At the PBEsol level, L10 PdZn (uniaxial [001] strain of -0.8%) shows a lowest Γ-point phonon frequency excluding acoustic modes (imaginary reported as negative) of 181.7 cm^-1.
According to WC, TiSiGe (C2/m) ((001)-plane biaxial strain: +2.4%) has a computed band gap of 0.00 eV.
At the RPBE level, CsAsF₆ (R-3) shows a computed smallest valence-to-conduction band gap at the same k-point of 5.158 eV.
According to MACE-MPA-0 (machine-learned potential), Zr3V2N5 (Immm) has an arithmetic mean of the Voigt and Reuss shear moduli of 109.0 GPa, an E_VRH of 281.2 GPa, a Hill-averaged Poisson ratio of 0.289, a longitudinal sound velocity vl (polycrystalline) of 7.420 km s⁻¹, an isotropic aggregate VS of 4.039 km s⁻¹ and an elastic-constant Debye temperature TD of 601.9 K.